[LDA] As2HfNi4P2TiZr in Pm (remark: doubtful: it includes the strain energy of another functional's geometry): ΔE_mix vs. Pm HfZrTiNi4As4 and Pm HfZrTiNi4P4 = -19.02 meV atom⁻¹
[HSE06] Mo4NbW2 in Fmmm, (110) surface, t_film = 3.9 Å: computed bandgap energy = 0.00 eV
[HSE06] Al2Ni2Ru3Ti3 in Amm2: electronic DOS in a window of about ±0.2 eV centered on the Fermi energy = 0.374 states/eV per atom
[LDA] B4Ir4Y in P42/n: electronic DOS in a window of about ±0.4 eV centered on the Fermi energy = 0.323 states/eV per atom
[HSE06] In3La3RhSn2 in P-62m, (10-10) surface, t_film = 6.6 Å: computed bandgap energy = 0.00 eV
[HSE06] Ag2Zn5Al in I4/mmm, neutral Ag vacancy, 32-atom cell, from the pure elements (remark: doubtful: it includes the strain energy of another functional's geometry): formation energy E_f = 0.20 eV
[PBEsol] Nb2MoGe2 in P4/mbm: single-crystal elastic constant C33 = 274.1 GPa, single-crystal elastic constant C44 = 135.0 GPa, max. Γ phonon freq. (computed cell) = 303.3 cm^-1, polycrystalline Poisson's ratio ν (Hill average) = 0.279, speed of sound (longitudinal, polycrystalline) = 6.190 km s⁻¹, polycrystalline transverse sound velocity = 3.425 km s⁻¹
[HSE06] C2Nb3 in R-3c: electronic DOS in a window of about ±0.2 eV centered on the Fermi energy = 0.435 states/eV per atom
[r2SCAN] C7Hf2Nb2Ta3 in R-3m, silicon-on-carbon substitution (next to 3 Nb and 3 Ta), doped with 4.76% silicon: electronic DOS in a window of about ±0.4 eV centered on the Fermi energy = 0.295 states/eV per atom
[r2SCAN] Co4InO8 in F-43m, (001) surface, t_film = 12.2 Å: WF = 5.77 eV
[r2SCAN] Sc2Rh6B in Fm-3m, (111) surface, 4.6 Å film: mean NN distance = 2.198 Å, vertical distance between the film's topmost and bottommost nuclei = 2.302 Å, shortest interatomic distance = 2.049 Å
[BLYP] AgKPRb in Amm2, strontium-on-rubidium substitution, 1 of 8 replaced (remark: doubtful: it includes the strain energy of another functional's geometry): substitution energy E_sub = 0.08 eV
[r2SCAN] V12Ga3Sn in Pmmm, neutral V-on-Ga antisite (site 2 of 2), 32-atom cell, from the pure elements: formation energy E_f = 0.51 eV
[MS1] MoSSe in R3m, freestanding sheet, 1L: harmonic average of the effective mass of holes over crystal directions = 0.590 m₀
[HSE12] CuMg5Rh6 in Immm, (001) surface, t_film = 6.5 Å (remark: doubtful: it includes the strain energy of another functional's geometry): E_surf = 1.83 J/m2
[PBEsol] Cu4HfIr in F-43m: electronic DOS in a window of about ±0.4 eV centered on the Fermi energy = 0.607 states/eV per atom
[MACE-MPA-0 (machine-learned potential)] half-Heusler TiPtGe in F-43m, Na substituting for Ti, 1 in 8: substitution energy E_sub = 2.30 eV
[LDA] tin(IV) sulfide in R-3m, scandium-on-tin substitution (site 2 of 2), 1 of 12 replaced (remark: doubtful: it includes the strain energy of another functional's geometry): substitution energy E_sub = -2.56 eV
[HSE06] BaCaFeN2 in C2/m (remark: not the ground state): maximum atom-resolved spin moment = 2.543 Bohr magnetons
[MACE-MPA-0 (machine-learned potential)] MgPd4Sn2Y in R-3m: mean atomic volume = 18.4 Å³ per atom
[r2SCAN] BrCs3H2 in P-3m1, neutral native hydrogen interstitial, 24 atoms per supercell: total magnetization of the cell = 1 Bohr magnetons, maximum atom-resolved spin moment = 0.034 Bohr magnetons
[vdW-DF-C09] Sr2HfPbO6 in P21/c, (010) surface, 11.8 Å film: computed smallest valence-to-conduction band gap at the same k-point = 1.849 eV
[PBEsol] Al10Co4TaTi in C2/m (remark: doubtful: the cell and its end members may not have kept one structure): ΔE_mix vs. P2/m TiCo2Al5 and P2/m TaCo2Al5 = 0.146 meV atom⁻¹
[PBEsol] F8SiSr2 in C2/m: CBM effective mass = 0.56 m₀
[LDA] Cl5ILi4Tl2 in I-42m: CBM effective mass = 0.46 m₀
[r2SCAN] TiAl3-type InPd3 in I4/mmm, tin-on-indium substitution, 1 of 8 replaced: substitution energy E_sub = -0.04 eV
[PET-OMat-S (machine-learned potential)] MnSn4Te5 in I4 (remark: not the ground state): formation energy from the elements = -0.25 eV/atom
[HISS] Ge2MgO6Sn in R3, freestanding sheet, 2-layer stack (remark: doubtful): electron affinity (EA) = 2.11 eV
[r2SCAN+D3(BJ)] AuO2Y in R-3m, (10-10) surface, t_film = 10.2 Å: computed bandgap energy = 0.00 eV
[PBEsol] GaRu2Sc3 in P4/mmm: B0 = 127 GPa
[r2SCAN] CuLaNi3Sc in P3m1: computed bandgap energy = 0.00 eV
[PBEsol] Zr4TiMn7V4 in I4mm: formation energy from the elements = -0.07 eV/atom